KAgTe [P4/nmm] | r2SCAN meta-GGA | E<sub>f</sub> -0.74 eV atom⁻¹
orthorhombic lanthanum gallate [Pnma], +4.5% shear, axes [001] and [010] | HSE06 hybrid DFT (remark: without LO-TO splitting) | highest phonon wavenumber at q = 0 (without LO–TO splitting) 710 cm^-1
ordered Hf<sub>0.75</sub>Zr<sub>0.25</sub>Se<sub>2</sub> [P2/m] | HSE06 hybrid DFT | calculated minimum direct band gap 0.676 eV
CaMgYWO<sub>6</sub> [Cm] | GGA-PBEsol | bulk elastic modulus 159 GPa